First-principles data

PBEsol predicts that YAcNa2Se4 (P2/m) has a heat of formation of -1.69 eV atom⁻¹.